First-principles data

At the transition-state theory on r2SCAN+rVV10 (no better than guessing on published processes) level, the initial uptake of bis(acetylacetonato)dicarbonylruthenium after the inhibitor aniline (100 Pa; a layer with a one-molecule gap in each cell wherever it stays) on bare Ru(0001) versus methylated amorphous SiO2 (a model of SiOCH), with 2.8 Si-CH3 and 1.4 OH per nm² (precursor at 10 Pa) (remark: this method missed its lab check on sticking probabilities; first steps on ideal surfaces, not a film's selectivity; one patch of a glass that a learned potential made; the slab may have a lower form; this approach missed its lab check on selectivity; uptake on Ru(0001) may be too high; uptake on SiOCH is rough) shows a log10 of the uptake rate on Ru(0001) over that on SiOCH (250 °C) of 10.6 and a log10 of the uptake rate on Ru(0001) over that on SiOCH (350 °C) of 10.0. At the r2SCAN+rVV10 level, the etch step (*Si)2(*SiCl)GeCl + Cl(g) → Ge-Cl-Si, with the radical bridging the two atoms whose bond has parted (Cl• breaking the Ge-Si dimer bond, from the Ge side; Ge in place of the reacting Si atom) on (2×1)-reconstructed Si(100) carrying one Cl on every dimer atom (1.18 nm² cell) (remark: without the halogen atom's spin-orbit coupling) shows a zero-point correction to the adsorption energy before reaction of 0.01 eV. At the HSE06 on r2SCAN+rVV10 geometries level, an antiparallel bilayer of MoSe2 on WSe2 in AbA CbC stacking (sites lettered from the bottom, anions in capitals, strained to a common lattice) (remark: not checked against measurements) shows a calculated band gap of 1.70 eV. According to PBE0-D3(BJ)//ωB97X-D3(BJ), the gas-phase dissociative ionization e⁻ + MoO(NMe2) → MoO⁺ + NMe2 + 2 e⁻ (remark: not checked against measurements; a ground state's spin is unsure) has a thermochemical threshold energy at 0 K of 11.15 eV.